DFT results

crystal & symmetry & case & functional & remark & result \\
\hline
TiZr$_2$HfSi$_4$ & Pmm2 & under an applied pressure of 12 GPa & SCAN & - & density of electronic states g(E) within roughly 0.2 eV on either side of the Fermi level 0.423 states/eV per atom \\
CdCo$_4$Fe$_2$Si & R$\bar{3}$m & with the lattice vectors of Fe$_2$Co$_4$ZnSi & DFT (PBEsol) & doubtful & density of electronic states g(E) within roughly 0.2 eV on either side of the Fermi level 0.417 states/eV per atom; spin polarisation of the electronic states near the Fermi level 4.21 % \\